Computed values

Q: What does RPBE//rev-vdW-DF2 give for RhCl(CO)2* dissociation to Rh(CO)2* + Cl* on CO/Rh(111) with 7.9 CO species/nm² (in-plane cell area 1.01 nm²) (remark: the barrier may be too high, as the path starts above the reactants' lowest state; the layer rearranges into a higher form than its reference, and a lower one may exist; any barrier to entering the layer is left out)?
A: The energy of the transition state relative to the gas-phase reactant is 0.29 eV.

Task: estimate the optB88-vdW//rev-vdW-DF2 result for the reaction HCOOH* → CHOH* + O* on Mo(110) precovered with 6.2 O per nm² (1.12 nm² cell) (remark: the same calculation in rev-vdW-DF2 missed its lab check on clean surfaces' barriers; the barrier may be too high, as the path starts above the reactants' lowest state; any barrier to entering the layer is left out).
Answer: energy of the transition state relative to the gas-phase reactant -0.84 eV

Q: What does RPBE//rev-vdW-DF2 give for N2H4(ad) → NH2NH(ad) + H(ad) on Cp/Ru(0001) (Cp precoverage 1.3 × 10¹⁴ cm⁻²) (in-plane cell area 1.59 nm²) (remark: any barrier to entering the layer is left out)?
A: The energy of the transition state relative to the gas-phase reactant is 0.43 eV.

Task: estimate the r2SCAN+rVV10//rev-vdW-DF2 result for the reaction Cu(acac)2* → Cu(acac)* + acac* on Al-terminated θ-CuAl2(001) precovered with 21.9 Cu per nm² (1.83 nm² cell, acac: acetylacetonate) (remark: the same calculation in rev-vdW-DF2 missed its lab check on clean surfaces' barriers; the barrier may be far too high, as the path may not begin at the reactant's lowest pose; the surface itself rearranges; counts from the reactant's rearranged layer; the layer is metastable).
Answer: energy of the transition state relative to the gas-phase reactant -3.65 eV

Q: What does r2SCAN+rVV10//rev-vdW-DF2 give for the reaction HN(CH3)2* → N(CH3)2* + H* on Si-terminated tetragonal MoSi2(112) precovered with 2.4 N(CH3)2 per nm² (in-plane cell area 1.24 nm²) (remark: the same calculation in rev-vdW-DF2 missed its lab check on clean surfaces' barriers; any barrier to entering the layer is left out)?
A: The energy of the transition state relative to the gas-phase reactant is -0.27 eV.

Task: estimate the r2SCAN+rVV10//rev-vdW-DF2 result for the reaction (CH3)2NNH2* → CH3N(CH2)NH2* + H* on Ir(111) precovered with 11.6 F per nm² (1.03 nm² cell) (remark: the same calculation in rev-vdW-DF2 missed its lab check on clean surfaces' barriers; any barrier to entering the layer is left out).
Answer: energy of the transition state relative to the gas-phase reactant -4.15 eV

Q: What does optB88-vdW//rev-vdW-DF2 give for the formation of SiCl3* and iPr-amd* from SiCl3N(C(CH3)(NCH(CH3)2))(CH(CH3)2)* on the NiSi(111) surface terminated by Ni and Si atoms (iPr-amd: N,N'-diisopropylacetamidinate) (remark: the same calculation in rev-vdW-DF2 missed its lab check; only an estimate, as no saddle converged)?
A: The energy of the transition state relative to the gas-phase reactant is -0.05 eV.

Q: What does RPBE//rev-vdW-DF2 give for the reaction Al(Me-amd)Cl2* → Al(Me-amd)Cl* + Cl* on Al/Ni-terminated NiAl(110) (Me-amd: N,N'-dimethylacetamidinate) (remark: the saddle has no imaginary mode on a rigid slab; close to its periodic image, so may depend on the cell's size; DFT didn't follow the whole path; the top lies below the separated reactants or products)?
A: The energy of the transition state relative to the gas-phase reactant is 0.25 eV.

Q: What does RPBE//rev-vdW-DF2 give for the reaction CH3CH(CH3)NC(CH3)NC(CH3)CH3* → CH3CH(CH3)NC(CH3)NC(CH2)CH3* + H* on Cu(111)?
A: The energy of the transition state relative to the gas-phase reactant is 1.58 eV.

Q: What does RPBE//rev-vdW-DF2 give for the elementary step TiI4* → TiI3* + I* on the Si termination of C54-TiSi2(111) at 8.8 nm⁻² Si precoverage (in-plane cell area 1.36 nm²)?
A: The energy of the transition state relative to the gas-phase reactant is 0.71 eV.

Q: What does optB88-vdW//rev-vdW-DF2 give for the reaction CoCp2* → Co(Cp)* + (Cp)* on Al/Co-terminated CoAl(110) (remark: the same calculation in rev-vdW-DF2 missed its lab check; the saddle has no imaginary mode on a rigid slab; DFT didn't follow the whole path)?
A: The energy of the transition state relative to the gas-phase reactant is -0.31 eV.